First-principles data

- (121)-oriented Ge1 Hf3 surface in P4₂/n, No. 86: r²SCAN workfunction 3.93 eV
- Gd4Ni3C5 in C2/m, (111) surface: r²SCAN workfunction 2.80 eV
- TmIr in Pm-3m, (110) surface: r²SCAN workfunction 3.96 eV
- Pt2Bi3Sb in P21, (20-1) surface: r²SCAN workfunction 4.51 eV
- (121)-oriented Fe1 Pd4 surface in I4/m, No. 87: r²SCAN workfunction 4.91 eV
- (022̄1)-oriented S32 Ta1 Ti15 surface in R3̄m, No. 166: r²SCAN workfunction 4.17 eV
- (210)-oriented orthorhombic TiNiSi surface in Pnma, No. 62, no spin: r²SCAN workfunction 4.61 eV
- (201)-oriented K1 Pb4 Se5 surface in C2/m, No. 12: r2SCAN+rVV10 workfunction 4.69 eV
- (102̄)-oriented Hf1 N6 Ta3 surface in P2₁/m, No. 11: r²SCAN workfunction 3.64 eV
- (110)-oriented Nb5 Ru1 surface in Cmmm, No. 65: r²SCAN workfunction 4.09 eV
- (0001)-oriented Lu5 Ni1 Pb3 surface in P6₃/mcm, No. 193, no spin: r2SCAN+rVV10 workfunction 3.17 eV
- (401̄)-oriented Hf1 O1 Zr4 surface in C2/c, No. 15: r2SCAN+rVV10 workfunction 3.41 eV
- (103)-oriented N3 Ti1 Zr2 surface in Immm, No. 71: GGA-PBEsol workfunction 2.49 eV
- (101)-oriented Ge1 Sc2 surface in Pnma, No. 62: r²SCAN workfunction 3.50 eV
- Bi3Te2Se2 in C2/m, (201) surface: r2SCAN+rVV10 workfunction 4.36 eV
- (101̄1)-oriented As1 Ce1 Pd5 surface in R3̄, No. 148: r²SCAN workfunction 4.12 eV